DFT results

Within PBEsol+D3(BJ), orthorhombic ordered Rb2MgSn0.5Si0.5 [Amm2] (remark: doubtful: the gap is so narrow that the bands may be inverted) is found to have a harmonic mean of the directional hole effective masses of 1.314 mₑ. Within LDA, triclinic C5H4N2O3Te2 [P-1] is found to have a harmonic mean of the directional hole effective masses of 1.839 mₑ. triclinic C3H5N9 [P-1] (-1% (001) biaxial strain) was studied in r2SCAN+D3(BJ) (remark: doubtful), where its harmonic mean of the directional hole effective masses equals 5.362 mₑ. Within rSCAN, rhombohedral AuCa2ClO2 [R-3m] (+1% (0001) biaxial strain) (remark: doubtful) is found to have a harmonic mean of the directional hole effective masses of 7.284 mₑ. Cd3Mg2Te5 [R3m] (+1.6% biaxial strain in the (0001) plane) was studied in PBEsol, where its harmonic mean of the directional hole effective masses equals 0.292 mₑ, its E(ε) − E(0) equals 3.427 meV atom⁻¹ and its ⟨σ∥⟩ (tension positive) equals 1.066 GPa. Within vdW-DF-C09, monoclinic FeNb2S6 [Cm] (under uniaxial strain of +1.6% in the [010] direction) (remark: doubtful) is found to have a harmonic mean of the directional hole effective masses of 1.833 mₑ. cubic LiLuNiSi [F-43m] was studied in LDA, where its harmonic mean of the directional hole effective masses equals 0.357 mₑ, its VRH shear modulus G equals 68.37 GPa, its Hill-averaged Young's modulus equals 173.0 GPa, its single-crystal elastic constant C11 equals 208.0 GPa and its single-crystal elastic constant C12 equals 80.44 GPa. cubic Br6FeK2Na [Fm-3m] was studied in r²SCAN (remark: not the ground state; doubtful), where its harmonic mean of the directional hole effective masses equals 1.157 mₑ.